Simulation summary

1. surface reaction CH₃CCH₃* → CH₃CCH₂* + H* over θ-CuAl₂(101) (Al/Cu termination): harmonic transition-state theory on optB88-vdW//rev-vdW-DF2 (remark: the same calculation in rev-vdW-DF2 missed its lab check on barriers) log10(kf/s⁻¹) at 200 °C 3.0, log10(kf/s⁻¹) at 300 °C 4.7, log10(kf/s⁻¹) at 400 °C 5.9, 300 °C reverse rate constant per site at unit coverages, log10(k/s⁻¹) 3.1
2. reaction Co(EtCp)2* → Co(EtCp)* + (EtCp)* on Si-terminated CoSi2(111) precovered with 16.1 Si per nm², supercell area of 1.49 nm²: harmonic transition-state theory on r2SCAN+rVV10//rev-vdW-DF2 (remark: the same calculation in rev-vdW-DF2 missed its lab check on clean surfaces' barriers; DFT didn't follow the whole path; may be too fast, as any rise to the separated fragments isn't counted) log10(kf/s⁻¹) at 200 °C -3.0, log10(kf/s⁻¹) at 300 °C 0.0, log10(kf/s⁻¹) at 400 °C 2.1, log10 of the reactive sticking coefficient at 300 °C -5.1
3. H₂O* → OH* + H* elementary reaction on Si-terminated IrSi ((011) facet, axes b < a < c) with an Si precoverage of 15.3 per nm², supercell area of 1.57 nm²: harmonic transition-state theory on rev-vdW-DF2 (remark: this method missed its lab check on clean surfaces' barriers; the surface itself rearranges; the layer is metastable) log10(kf/s⁻¹) at 200 °C 12.0, log10(kf/s⁻¹) at 300 °C 12.0, log10(kf/s⁻¹) at 400 °C 12.1, 300 °C reverse rate constant per site at unit coverages, log10(k/s⁻¹) -4.3
4. the reaction N2H4* → NH2NH* + H* on Rh(111) precovered with 1.3 (Cp) per nm², 1.57 nm² cell: harmonic transition-state theory on optB88-vdW//rev-vdW-DF2 (remark: the same calculation in rev-vdW-DF2 missed its lab check on clean surfaces' barriers) log10(kf/s⁻¹) at 200 °C 6.8, log10(kf/s⁻¹) at 300 °C 7.9, log10(kf/s⁻¹) at 400 °C 8.6, 300 °C reverse rate constant per site at unit coverages, log10(k/s⁻¹) 3.7
5. reaction IrCp(CO)2* → IrCp(CO)* + CO* on Ir(111) precovered with 5.6 CO per nm², supercell area of 1.61 nm²: harmonic transition-state theory on optB88-vdW//rev-vdW-DF2 (remark: the same calculation in rev-vdW-DF2 missed its lab check on clean surfaces' barriers; an adsorbate's ring lies on the surface, and has nearly left its metal; may be too fast, as any rise to the separated fragments isn't counted) log10(kf/s⁻¹) at 200 °C 10.5, log10(kf/s⁻¹) at 300 °C 10.8, log10(kf/s⁻¹) at 400 °C 11.1
6. the reaction CH2CHCH* + O* → CHCHCH* + OH* on Pt(111): harmonic transition-state theory on RPBE//rev-vdW-DF2 log10 of the forward rate constant in s⁻¹ at 200 °C, per site at unit coverages 1.4, log10 of the forward rate constant in s⁻¹ at 300 °C, per site at unit coverages 3.5, log10 of the forward rate constant in s⁻¹ at 400 °C, per site at unit coverages 5.0, 300 °C reverse rate constant per site at unit coverages, log10(k/s⁻¹) 4.6
7. reaction Ru(C2H5)Cp(CO)2* → RuCp(CO)2* + C2H5* on Ru(0001) precovered with 5.0 C2H5 per nm², supercell area of 1.59 nm²: harmonic transition-state theory on rev-vdW-DF2 (remark: this method missed its lab check on clean surfaces' barriers; the layer rearranges into a higher form than its reference, and a lower one may exist; the search may have missed a lower arrangement of the layer; may be too fast, as any rise to the separated fragments isn't counted) log10(kf/s⁻¹) at 200 °C 6.2, log10(kf/s⁻¹) at 300 °C 7.6, log10(kf/s⁻¹) at 400 °C 8.6
8. H loss from SiH₃CH₃* to give SiH₂CH₃* and H* on the Si-terminated (112) facet of tetragonal-phase WSi₂ already carrying 16.9 F adatoms per nm², supercell area of 1.24 nm²: harmonic transition-state theory on RPBE//rev-vdW-DF2 (remark: the surface itself rearranges; the layer rearranges into a lower form than its reference; the layer has a lower arrangement that the search missed; counts from the reactant's rearranged layer; the top may be too high, as its layer is in a higher form than the reactant's; may include a further rebuilding of the surface; the reactant is unbound in this method, so this means little) log10(kf/s⁻¹) at 200 °C -13.7, log10(kf/s⁻¹) at 300 °C -9.3, log10(kf/s⁻¹) at 400 °C -6.3
9. reaction CH₃NH₂* → CH₃* + NH₂* on Mo/Si-terminated tetragonal MoSi₂(110): harmonic transition-state theory on RPBE//rev-vdW-DF2 log10(kf/s⁻¹) at 200 °C -11.3, log10(kf/s⁻¹) at 300 °C -7.0, log10(kf/s⁻¹) at 400 °C -4.0, 300 °C reverse rate constant per site at unit coverages, log10(k/s⁻¹) -6.4, log10 of the reactive sticking coefficient at 300 °C -18.2
10. the reaction HfNI2* → HfNI* + I* on Hf/N-terminated HfN(100): harmonic transition-state theory on r2SCAN+rVV10//rev-vdW-DF2 (remark: the same calculation in rev-vdW-DF2 missed its lab check on barriers) log10(kf/s⁻¹) at 200 °C 6.3, log10(kf/s⁻¹) at 300 °C 7.4, log10(kf/s⁻¹) at 400 °C 8.2, 300 °C reverse rate constant per site at unit coverages, log10(k/s⁻¹) 9.0
11. the reaction SiH3Cl* → SiH2Cl* + H* on Si-terminated NbSi2(10-12) precovered with 7.8 CH3 per nm², 1.53 nm² cell: harmonic transition-state theory on rev-vdW-DF2 (remark: this method missed its lab check on clean surfaces' barriers; the surface itself rearranges; the layer rearranges into a higher form than its reference, and a lower one may exist; may include a further rebuilding of the surface) log10(kf/s⁻¹) at 200 °C 13.0, log10(kf/s⁻¹) at 300 °C 13.0, log10(kf/s⁻¹) at 400 °C 13.1, 300 °C reverse rate constant per site at unit coverages, log10(k/s⁻¹) 8.3
12. the reaction CH3CH(CH3)O* → CH3CHCH3* + O* on N/Ti-terminated TiN(100): harmonic transition-state theory on r2SCAN+rVV10//rev-vdW-DF2 (remark: the same calculation in rev-vdW-DF2 missed its lab check on barriers) log10(kf/s⁻¹) at 200 °C -3.4, log10(kf/s⁻¹) at 300 °C -0.3, log10(kf/s⁻¹) at 400 °C 2.0, 300 °C reverse rate constant per site at unit coverages, log10(k/s⁻¹) 0.4
13. surface reaction SiH₄(ads) → SiH₃(ads) + H(ads) on Co/Si-terminated CoSi(100) with 13.7 Si adatoms per nm², supercell area of 1.17 nm²: harmonic transition-state theory on RPBE//rev-vdW-DF2 (remark: the reactant is unbound in this method, so this means little) log10(kf/s⁻¹) at 200 °C 2.4, log10(kf/s⁻¹) at 300 °C 3.9, log10(kf/s⁻¹) at 400 °C 5.0
14. SiF₃CH₃* dissociation to CH₃* and SiF₃* on the mixed Ni/Si termination of NiSi(010) (b < a < c setting): harmonic transition-state theory on r2SCAN+rVV10//rev-vdW-DF2 (remark: the same calculation in rev-vdW-DF2 missed its lab check on barriers; only an estimate, as no saddle converged) log10(kf/s⁻¹) at 200 °C 1.9, log10(kf/s⁻¹) at 300 °C 3.5, log10(kf/s⁻¹) at 400 °C 4.6, 300 °C reverse rate constant per site at unit coverages, log10(k/s⁻¹) -3.2, log10 of the reactive sticking coefficient at 300 °C -9.3
15. HBr* scission (→ Br* + H*) on HfSi(210), Si-terminated, with lattice parameters b < c < a: harmonic transition-state theory on r2SCAN+rVV10//rev-vdW-DF2 (remark: the same calculation in rev-vdW-DF2 missed its lab check on barriers; the saddle is mainly another motion than the bond's breaking) log10(kf/s⁻¹) at 200 °C 12.9, log10(kf/s⁻¹) at 300 °C 12.9, log10(kf/s⁻¹) at 400 °C 12.9, 300 °C reverse rate constant per site at unit coverages, log10(k/s⁻¹) -0.1, log10 of the reactive sticking coefficient at 300 °C 0.0
16. dissociation of adsorbed C₂H₅ into adsorbed CH₃CH and H on Si/Ti-terminated C54 TiSi₂(131) (a < b < c setting): harmonic transition-state theory on r2SCAN+rVV10//rev-vdW-DF2 (remark: the same calculation in rev-vdW-DF2 missed its lab check on barriers) log10(kf/s⁻¹) at 200 °C 6.0, log10(kf/s⁻¹) at 300 °C 7.1, log10(kf/s⁻¹) at 400 °C 8.0, 300 °C reverse rate constant per site at unit coverages, log10(k/s⁻¹) 5.5
17. Ni(CH₂CHCH₂)₂* → Ni(CH₂CHCH₂)(CH₂CHCH)* + H* on the Ni-terminated (100) surface of δ-Ni₂Si (b < a < c setting) with 6.7 CH₃/nm² preadsorbed, supercell area of 1.05 nm²: harmonic transition-state theory on r2SCAN+rVV10//rev-vdW-DF2 (remark: the same calculation in rev-vdW-DF2 missed its lab check on clean surfaces' barriers; the surface itself rearranges; the layer rearranges into a higher form than its reference, and a lower one may exist; getting through the layer probably has a higher barrier; may be too fast, as any rise to the separated fragments isn't counted) log10(kf/s⁻¹) at 200 °C 4.5, log10(kf/s⁻¹) at 300 °C 5.7, log10(kf/s⁻¹) at 400 °C 6.6, log10 of the reactive sticking coefficient at 300 °C, neglecting site blocking by the layer -6.4
18. the reaction SiCl2N(CH3)2* → SiClN(CH3)2* + Cl* on Si/Ti-terminated Ti5Si3(0001): harmonic transition-state theory on RPBE//rev-vdW-DF2 (remark: the program warned about an electronic state; the barrier may be too low, as DFT didn't follow the whole path) log10(kf/s⁻¹) at 200 °C 4.1, log10(kf/s⁻¹) at 300 °C 5.7, log10(kf/s⁻¹) at 400 °C 6.8, 300 °C reverse rate constant per site at unit coverages, log10(k/s⁻¹) -4.3
19. SiH₂I₂(ads) → SiHI₂(ads) + H(ads) on Mo₃Si(110) (Si termination, O precoverage 17.0 nm⁻²), supercell area of 1.35 nm²: harmonic transition-state theory on RPBE//rev-vdW-DF2 (remark: the surface itself rearranges; the layer rearranges into a lower form than its reference; it may split as it lands; the layer has a lower arrangement that the search missed; the barrier may be too high, as the path starts above the reactants' lowest state; the saddle has no imaginary mode on a rigid slab; counts from the reactant's rearranged layer; the top may be too high, as its layer is in a higher form than the reactant's; the search may have missed a lower arrangement of the layer; may include a further rebuilding of the surface; the saddle is mainly another motion than the bond's breaking) log10(kf/s⁻¹) at 200 °C -5.5, log10(kf/s⁻¹) at 300 °C -2.5, log10(kf/s⁻¹) at 400 °C -0.3
20. the reaction Al(Me-amd)(CH3)* → Al(CH3)* + Me-amd* on Co(0001), Me-amd: N,N'-dimethylacetamidinate: harmonic transition-state theory on optB88-vdW//rev-vdW-DF2 (remark: the same calculation in rev-vdW-DF2 missed its lab check on barriers) log10(kf/s⁻¹) at 200 °C 8.1, log10(kf/s⁻¹) at 300 °C 8.8, log10(kf/s⁻¹) at 400 °C 9.3, 300 °C reverse rate constant per site at unit coverages, log10(k/s⁻¹) 10.9
21. the reaction Ni(cyclo[CCHCHCHCH])(CH2CHCH2)* → Ni(CH2CHCH2)* + cyclo[CCHCHCHCH]* on Ni(111): harmonic transition-state theory on r2SCAN+rVV10//rev-vdW-DF2 (remark: the same calculation in rev-vdW-DF2 missed its lab check on barriers; an adsorbate's ring lies on the surface, and has nearly left its metal; no saddle, and the path may rise further) log10(kf/s⁻¹) at 200 °C 3.0, log10(kf/s⁻¹) at 300 °C 5.0, log10(kf/s⁻¹) at 400 °C 6.4
22. reaction Mo(PhEt)2* → Mo(PhEt)* + PhEt* on Mo(321) precovered with 7.8 H per nm², 1.67 nm² cell, PhEt: ethylbenzene: harmonic transition-state theory on RPBE//rev-vdW-DF2 (remark: an adsorbate's ring lies on the surface, and has nearly left its metal; DFT didn't follow the whole path; may be too fast, as any rise to the separated fragments isn't counted) log10(kf/s⁻¹) at 200 °C 8.9, log10(kf/s⁻¹) at 300 °C 9.7, log10(kf/s⁻¹) at 400 °C 10.2
23. the reaction Ru(CO)5* → Ru(CO)4* + CO* on Al-terminated RuAl(100) precovered with 6.2 CO per nm², 1.61 nm² cell: harmonic transition-state theory on rev-vdW-DF2 (remark: this method missed its lab check on clean surfaces' barriers; may be too fast, as any rise to the separated fragments isn't counted) log10(kf/s⁻¹) at 200 °C 11.0, log10(kf/s⁻¹) at 300 °C 11.7, log10(kf/s⁻¹) at 400 °C 12.2
24. Ta(CH₃O)(NH₃)(ads) → Ta(CH₃O)(NH₂)(ads) + H(ads) on ε-TaN(101̄1) (N termination): harmonic transition-state theory on optB88-vdW//rev-vdW-DF2 (remark: the same calculation in rev-vdW-DF2 missed its lab check on barriers) log10(kf/s⁻¹) at 200 °C 8.5, log10(kf/s⁻¹) at 300 °C 9.2, log10(kf/s⁻¹) at 400 °C 9.7, 300 °C reverse rate constant per site at unit coverages, log10(k/s⁻¹) -4.9
25. the reaction Ti(CH3CH(CH2)CH3)CpCl2* → Ti(CH3C(CH2)CH3)CpCl2* + H* on Al-terminated Al3Ti(110): harmonic transition-state theory on rev-vdW-DF2 (remark: this method missed its lab check on barriers; an adsorbate's ring lies on the surface, and has nearly left its metal; the barrier may be too low, as DFT didn't follow the whole path) log10(kf/s⁻¹) at 200 °C 5.6, log10(kf/s⁻¹) at 300 °C 6.9, log10(kf/s⁻¹) at 400 °C 7.8
26. elementary step *SiBr₂I → *SiBrI + *Br over Sc/Si-terminated ScSi(010) (lattice parameters ordered c < a < b): harmonic transition-state theory on optB88-vdW//rev-vdW-DF2 (remark: the same calculation in rev-vdW-DF2 missed its lab check on barriers; further bonds break past the saddle) log10(kf/s⁻¹) at 200 °C 12.0, log10(kf/s⁻¹) at 300 °C 12.1, log10(kf/s⁻¹) at 400 °C 12.2, 300 °C reverse rate constant per site at unit coverages, log10(k/s⁻¹) 3.1
27. the reaction Si3H8* → SiH3SiH2SiH2* + H* on Si-terminated PtSi(011) (axes b < a < c) precovered with 3.8 CH2CHCH2 per nm², 1.58 nm² cell: harmonic transition-state theory on RPBE//rev-vdW-DF2 (remark: the saddle has no imaginary mode on a rigid slab; the reactant is unbound in this method, so this means little) log10(kf/s⁻¹) at 200 °C -4.0, log10(kf/s⁻¹) at 300 °C -1.4, log10(kf/s⁻¹) at 400 °C 0.4
28. Al(CH₃)₃* → Al(CH₃)₂* + CH₃* on Cp-precovered (3.0 nm⁻²) Al/Sc-terminated Al₃Sc(111), supercell area of 2.03 nm²: harmonic transition-state theory on r2SCAN+rVV10//rev-vdW-DF2 (remark: the same calculation in rev-vdW-DF2 missed its lab check on clean surfaces' barriers; the surface itself rearranges; may include a further rebuilding of the surface) log10(kf/s⁻¹) at 200 °C 3.3, log10(kf/s⁻¹) at 300 °C 4.4, log10(kf/s⁻¹) at 400 °C 5.2, 300 °C reverse rate constant per site at unit coverages, log10(k/s⁻¹) 2.7, log10 of the reactive sticking coefficient at 300 °C, neglecting site blocking by the layer -7.7
29. decomposition of surface-bound Ni(CH₂CHCH₂)₂ to surface-bound Ni(CH₂CHCH₂)(CH₂CCH₂) and H on Si-terminated NiSi₂(111) bearing an H precoverage of 7.8 per nm², supercell area of 1.15 nm²: harmonic transition-state theory on rev-vdW-DF2 (remark: this method missed its lab check on clean surfaces' barriers; the layer rearranges into a higher form than its reference, and a lower one may exist; the barrier may be too low, as DFT didn't follow the whole path; may be too fast, as any rise to the separated fragments isn't counted) log10(kf/s⁻¹) at 200 °C -0.3, log10(kf/s⁻¹) at 300 °C 2.1, log10(kf/s⁻¹) at 400 °C 3.9, log10 of the reactive sticking coefficient at 300 °C, neglecting site blocking by the layer -3.0
30. NiCl* → Ni* + Cl* on Al-terminated NiAl(100): harmonic transition-state theory on rev-vdW-DF2 (remark: this method missed its lab check on barriers) log10(kf/s⁻¹) at 200 °C 9.2, log10(kf/s⁻¹) at 300 °C 9.8, log10(kf/s⁻¹) at 400 °C 10.2, 300 °C reverse rate constant per site at unit coverages, log10(k/s⁻¹) 9.5
31. reaction Zr(CH3NCH2)* → Zr* + CH3NCH2* on Al-terminated D023-ZrAl3(110): harmonic transition-state theory on RPBE//rev-vdW-DF2 log10(kf/s⁻¹) at 200 °C 0.9, log10(kf/s⁻¹) at 300 °C 3.0, log10(kf/s⁻¹) at 400 °C 4.4, 300 °C reverse rate constant per site at unit coverages, log10(k/s⁻¹) 10.7
32. reaction NiCp(NO)* → Ni(Cp)* + NO* on Al-terminated Ni2Al3(10-11): harmonic transition-state theory on rev-vdW-DF2 (remark: this method missed its lab check on barriers; it probably has a faster way to split; only an estimate, as no saddle converged; further bonds break past the saddle) log10(kf/s⁻¹) at 200 °C 9.4, log10(kf/s⁻¹) at 300 °C 10.0, log10(kf/s⁻¹) at 400 °C 10.4, 300 °C reverse rate constant per site at unit coverages, log10(k/s⁻¹) -10.5, log10 of the reactive sticking coefficient at 300 °C 0.0